First-principles data

compound, space group, theory, result
orthorhombic Ni4ScSi4Zr2, "Immm, #71", DFT (r2SCAN), resistivity times mean free path along worst axis 39.1 ×10⁻¹⁶ Ω m²
orthorhombic B2LaNi5, "Immm, #71", DFT (r2SCAN), resistivity times mean free path along worst axis 17.3 ×10⁻¹⁶ Ω m²
orthorhombic BiSn2, "Fmmm, #69", r²SCAN+rVV10, resistivity times mean free path along worst axis 12.0 ×10⁻¹⁶ Ω m²
orthorhombic MnNi6Zn2, "Fmmm, #69", DFT (r2SCAN), resistivity times mean free path along worst axis 10.5 ×10⁻¹⁶ Ω m²; spin polarisation of current 57 %
Ca2Cu3ZnSn4, P-4m2, DFT (r2SCAN), resistivity times mean free path along worst axis 25.6 ×10⁻¹⁶ Ω m²
tetragonal Hf4In5Mg, "P4/mmm, #123", DFT (r2SCAN), resistivity times mean free path along worst axis 35.1 ×10⁻¹⁶ Ω m²
TiVMn2As4, P2/m, DFT (r2SCAN), resistivity times mean free path along worst axis 24.2 ×10⁻¹⁶ Ω m²; spin polarisation of current -23 %
Ca6Pd5Sn, Immm, DFT (r2SCAN), resistivity times mean free path along worst axis 24.6 ×10⁻¹⁶ Ω m²
tetragonal Ni2Sc5Te, "I4/mcm, #140", DFT (r2SCAN), resistivity times mean free path along worst axis 50.2 ×10⁻¹⁶ Ω m²
orthorhombic OTi3, "Cmmm, #65", DFT (r2SCAN), resistivity times mean free path along worst axis 25.4 ×10⁻¹⁶ Ω m²
orthorhombic BaInSi, "Imma, #74", DFT (r2SCAN), resistivity times mean free path along worst axis 46.1 ×10⁻¹⁶ Ω m²
Cu2AuSi, Pmm2, DFT (r2SCAN), resistivity times mean free path along worst axis 9.87 ×10⁻¹⁶ Ω m²
TaCoNi14, Amm2, DFT (r2SCAN), resistivity times mean free path along worst axis 15.5 ×10⁻¹⁶ Ω m²; spin polarisation of current 23 %
rhombohedral B6C, "R-3m, #166", DFT (r2SCAN), resistivity times mean free path along worst axis 77.4 ×10⁻¹⁶ Ω m²
orthorhombic Am2CeN3, "Immm, #71", DFT (r2SCAN), resistivity times mean free path along worst axis 55.5 ×10⁻¹⁶ Ω m²; spin polarisation of current 81 %
monoclinic Ca4In2Sn5, "P2/m, #10", DFT (r2SCAN), resistivity times mean free path along worst axis 37.3 ×10⁻¹⁶ Ω m²
orthorhombic La2Pd, "Pnma, #62", DFT (r2SCAN), resistivity times mean free path along worst axis 31.3 ×10⁻¹⁶ Ω m²
Mg5Pd4Al, P4/mmm, DFT (r2SCAN), resistivity times mean free path along worst axis 16.3 ×10⁻¹⁶ Ω m²
Ta3Nb2W, P21/m, DFT (r2SCAN), resistivity times mean free path along worst axis 10.3 ×10⁻¹⁶ Ω m²
CaIrGaSn, Amm2, DFT (r2SCAN), resistivity times mean free path along worst axis 27.6 ×10⁻¹⁶ Ω m²
tetragonal Cu6PdPt, "P4/mmm, #123", DFT (r2SCAN), resistivity times mean free path along worst axis 9.22 ×10⁻¹⁶ Ω m²
monoclinic Se4Y3, "C2/m, #12", r²SCAN+rVV10, resistivity times mean free path along worst axis 39.2 ×10⁻¹⁶ Ω m²
orthorhombic BFe2Ta, "Cmcm, #63", DFT (r2SCAN), resistivity times mean free path along worst axis 57.9 ×10⁻¹⁶ Ω m²
orthorhombic Ag3In, "Pmmn, #59", DFT (r2SCAN), resistivity times mean free path along worst axis 10.7 ×10⁻¹⁶ Ω m²
tetragonal BPt2Rh4Zr2, "I4/mmm, #139", DFT (r2SCAN), resistivity times mean free path along worst axis 19.1 ×10⁻¹⁶ Ω m²
hexagonal GeMnPd, "P-62m, #189", DFT (r2SCAN), resistivity times mean free path along worst axis 19.7 ×10⁻¹⁶ Ω m²; spin polarisation of current 42 %
rhombohedral Mg3OSc6, "R-3m, #166", DFT (r2SCAN), resistivity times mean free path along worst axis 37.3 ×10⁻¹⁶ Ω m²; spin polarisation of current -15 %
rhombohedral Au15Ca2Sn2, "R-3m, #166", DFT (r2SCAN), resistivity times mean free path along worst axis 21.3 ×10⁻¹⁶ Ω m²
tetragonal Ir2NdSi2, "P4/nmm, #129", DFT (r2SCAN), resistivity times mean free path along worst axis 34.0 ×10⁻¹⁶ Ω m²
Ni5AuZn6, Cmmm, DFT (r2SCAN), resistivity times mean free path along worst axis 14.2 ×10⁻¹⁶ Ω m²
Pd8GeTe2, C2/m, DFT (r2SCAN), resistivity times mean free path along worst axis 31.6 ×10⁻¹⁶ Ω m²
rhombohedral CoFe3Hf2, "R-3m, #166", DFT (r2SCAN), resistivity times mean free path along worst axis 13.5 ×10⁻¹⁶ Ω m²; spin polarisation of current 16 %